With vdW-DF-C09, we obtain for C_N (next to 6 Ta) in tantalum molybdenum nitride Ta₂MoN₃ (P6̄m2, hexagonal) (1 in every 12 substituted) (remark: doubtful: it includes the strain energy of another functional's geometry) a substitution energy E_sub of 1.49 eV.